First-principles data

Crystal, Case, Theory, Remark, Result
non-polar orthorhombic (Pbcn) HfO2 with La on 6.25% of the cation sites and compensating vacancies on 1.56% of the O sites, "clamped to the polar phase's (111) plane at +1% biaxial strain, in its own lowest orientation, one quasi-random Hf30La2O63 cell", r2SCAN+rVV10, -, average Bader charge per La atom 2.16 e; average Bader charge per Hf atom 2.73 e; average Bader charge per O atom -1.37 e
"tetragonal (P42/nmc) HfO2 with La on 12.5% of the cation sites, Si on 6.25% of the cation sites and compensating vacancies on 3.12% of the O sites", "stress-free, one quasi-random Hf26La4Si2O62 cell", r2SCAN+rVV10, "the tetragonal cell is distorted, and is tetragonal only on average", average Bader charge per La atom 2.15 e; average Bader charge per Hf atom 2.73 e; average Bader charge per Si atom 3.32 e; average Bader charge per O atom -1.39 e